With HSE06, we obtain for Fe2(C2O4)(HPO4)2·2H2O in P-1, no. 2 a calculated least direct gap of 4.16 eV. With r2SCAN, we obtain for SiPN3 in P21 an electrons per atom (filled shells, Si 3p) of 1.2, a band centre from the valence band top (filled shells, Si 3p) of -5.80 eV, an electrons per atom (filled shells, P 3p) of 1.4, a band centre from the valence band top (filled shells, P 3p) of -6.79 eV, an electrons per atom (filled shells, N 2p) of 4.5 and a band centre from the valence band top (filled shells, N 2p) of -4.07 eV.